compound  space group  system  theory  principal EFG component V$_{zz}$ at Th [10²¹ V/m²]  field-gradient asymmetry (V$_{xx}$ − V$_{yy}$)/V$_{zz}$ at the Th nucleus  ²²⁹Th NQCC [MHz]  frequency of ²²⁹Th's highest NQR line [MHz]
trigonal F6 Na2 Th1  P321  element: Th  r²SCAN with spin-orbit coupling  -2.77  0.00  208.6  62.6